compound  case  theory  remark  isotropic ²⁷Al HFCC [MHz]  axial hyperfine coupling constant b of ²⁷Al with A∥ = a + 2b [MHz]
α-Al2O3  interstitial iron atom (Fe_i), charge +3, spin 1/2, about Ci symmetry, nucleus: Al with 6 O at 1.80 to 1.97 Å and 1 Fe at 2.27 Å, 2.27 Å from the atom with the most spin, mean of 2 alike  HSE  the isotropic part lacks core polarization  -3.07  1.41